crystal	symmetry	system	theory	result
Cu2HgSnSTe3	Cm	at 4.5 GPa	SG4	DOS near E_F (about ±0.2 eV) 0.054 states/eV per atom
cubic Co2LiSn	Fm-3m, cubic	-	r²SCAN+rVV10	DOS near E_F (about ±0.2 eV) 0.477 states/eV per atom; Fermi velocity averaged over the Fermi surface 4.700 10⁵ m/s
rhombohedral Na2TaBiO6	R3, rhombohedral	-	MACE-MPA-0 (machine-learned potential)	C44 38.25 GPa; isotropic Poisson ratio (VRH) 0.297; longitudinal sound velocity v_l (polycrystalline) 5.226 km/s; transverse wave speed c_T in a polycrystalline solid 2.809 km/s; Θ_D (elastic) 396.7 K
trigonal MgHgZn2S4	P3m1, trigonal	-	AM05	enthalpy of formation -0.7 eV/atom